First-principles data

HSE06 predicts that a Nb dopant on a Mo site (site 1 of 3) in monoclinic Al12Mo3Ti in Cm, #8 (1 of 6 replaced) has a substitutional energy of -0.27 eV.
HISS gives Ga substituting for Au (site 2 of 4) in Au4AgCu2Sn5 in P3m1 (1 in 12) an average DOS within approximately ±0.4 eV of the Fermi level of 0.312 states/eV per atom.
SCAN+rVV10 predicts that the (100) facet of tetragonal OSb2Sr4 in I4mm, #107 (thickness t = 7.4 Å) has a theoretical band gap of 0.00 eV.
HSE06+D3(BJ) predicts that rhombohedral In2S5Zn2 in R3m, #160 has a theoretical band gap of 0.90 eV. Experiment gives In2S5Zn2 (R3m) a band gap of 2.62 eV (IIIa, 300 K, direct, E perpendicular to c, reflection).
PBEsol predicts that tetragonal Al3CuRu2 in P4/mmm, #123 has an atomic volume of 13.1 Å³ per atom.
r²SCAN+SOC gives Li10Ga2SeS7 in Pm (far pair) (remark: doubtful: it includes the strain energy of another functional's geometry) a pair binding energy (negative = bound) of -0.009 eV.
PBEsol gives B2 AlRu in Pm-3m, #221 an average DOS within approximately ±0.4 eV of the Fermi level of 0.750 states/eV per atom.
PET-OMat-S (machine-learned potential) predicts that triclinic Bi2Cl8Se3Te in P1, #1 (remark: doubtful: it includes the strain energy of another functional's geometry) has an enthalpy of formation of -0.80 eV/atom.
MEAM (force field) gives VPd11 in Cmmm (remark: without LO-TO splitting) a highest phonon wavenumber at q = 0 (without LO–TO splitting) of 251 1/cm.
rMS-RPBEl predicts that the (100) facet of tetragonal CoNi2Pd in I-4m2, #119 (thickness t = 5.4 Å) (remark: doubtful: it includes the strain energy of another functional's geometry) has a specific surface energy of 2.06 J/m^2.
PBEsol+SOC predicts that a neutral Mg vacancy in cubic HfMg4O8Sn in F-43m, #216 (calculated in a cell of 28 atoms) has a total spin magnetic moment of the cell of 1.999 μ_B, a highest spin moment of any atom of 0.369 μ_B and a maximum absolute site-resolved orbital moment m_orb of 0.004 μ_B.
HSE06 gives the (11-20) surface of Sc4InGeC2 in P-6m2 (6.6 Å film) a theoretical band gap of 0.00 eV.